At the transition-state theory on r²SCAN+rVV10 level, the reaction Ru(tmm)(CO)3 → Ru(tmm)(CO)2* + CO (Ru(tmm)(CO)3 = tricarbonyl(trimethylenemethane)ruthenium) on hydroxylated monoclinic HfO2(-111), with 2.3 terminal OH and 2.3 bridging OH per nm² (1.31 nm² cell, gas at 10 Pa) (remark: this method missed its lab check on sticking probabilities) shows a log10 of the net rate per site in s⁻¹ at 150 °C, for this reaction in the absence of competing ones of -8.0, a log10 of the net rate per site in s⁻¹ at 250 °C, for this reaction in the absence of competing ones of -6.7, a log10 of the net rate per site in s⁻¹ at 350 °C, for this reaction in the absence of competing ones of -5.7 and a log10 of the net rate per site in s⁻¹ at 450 °C, for this reaction in the absence of competing ones of -5.0.
According to transition-state theory on rev-vdW-DF2//r²SCAN+rVV10, tricarbonyl(trimethylenemethane)ruthenium adsorbed on a full inhibitor layer of imidazole (bound by imidazole → C3H3N2* + ½ H2; 3.9 per nm²), less one molecule per cell, on TiN (100), bare (cell footprint 1.78 nm², gas pressure set to 10 Pa) (remark: not checked against measurements; with estimated vibrations) has a log10 θeq of the intact molecule at 250 °C, neglecting reactions of -5.1.
According to transition-state theory on r²SCAN+rVV10, bis(hexafluoroacetylacetonato)copper adsorbed on a full inhibitor layer of (dimethylamino)trimethylsilane (bound by SiMe3(NMe2) + H* → SiC3H9* + C2H7N; 2.8 per nm²), less one molecule per cell, on amorphous SiO2 with 4.1 OH/nm² (1.45 nm² surface unit cell) (remark: not checked against measurements; one patch of a glass that a learned potential made; the slab has a lower form; with estimated vibrations) has an Arrhenius activation energy Ea,des for desorption of the intact molecule, T = 250 °C of 0.89 eV, a log10 of the attempt frequency for molecular desorption in s⁻¹ at 250 °C of 18.5, a decadic logarithm of the molecular desorption rate constant in s⁻¹ at 150 °C of 7.8, a decadic logarithm of the molecular desorption rate constant in s⁻¹ at 250 °C of 9.9 and a decadic logarithm of the molecular desorption rate constant in s⁻¹ at 350 °C of 11.3.